Simulation summary

DFT (r2SCAN) gives the (11-20) surface of Ti2TaW3 [P3m1] (6.7 Å film) an E_vac − EF of 4.8 eV.

PET-OMAD-S (machine-learned potential) gives ordered Hf0.5Ti0.5O2 [Pmma, no. 51] a volume per atom of 13 Å3/atom.

MS2 gives CsPbCl3 [Pnma] (remark: doubtful: it includes the strain energy of another functional's geometry) an E_f of -1.6 eV/atom.

DFT (PBE) gives fluorite-type niobium dihydride an a-axis lattice constant of 4.556 Å. In the lab, it shows a = 4.55 Å (CaF2 type).

DFT (PBE) predicts that the Ni_Pt defect in AuCu3-type Pt3Y (1 in 24) (remark: doubtful: it includes the strain energy of another functional's geometry) has a substitution energy of 0.9 eV.

DFT (PBE) predicts that a (11-20)-oriented AlGa2P2Sb surface [P3m1, no. 156] (6.1 Å film) has a surface energy γ of 0.6 J/m^2.

WC predicts that a (0 0 1)-oriented orthorhombic molybdenum monoboride surface (6.1 Å film) has a DOS within ~0.2 eV of EF of 0.679 states/eV per atom.

DFT (LDA) gives the (11-20) surface of Li3Sb [P63/mmc] (9.1 Å film) a surface energy γ of 0.6 J/m^2.